PBEsol ΔSCF on r2SCAN+rVV10 geometries gives a surface Hf atom (bonded to 7 O; 1.5 Å below the adsorbate-free surface's top heavy atom) beside intact adsorbed WCl6 on surface-hydroxylated m-HfO2(-111) (2.3 OH_t and 2.3 OH_br per nm²) (θ = 0.76 nm⁻²) (remark: its lab check passed, but had no case like this; at best metastable, as a reacted form is lower; a bond of the surface opens; less sure for a transition metal in a compound) a hafnium 4f7/2 core-electron binding energy shift (ΔCEBE) from the same level in the substrate of -0.26 eV.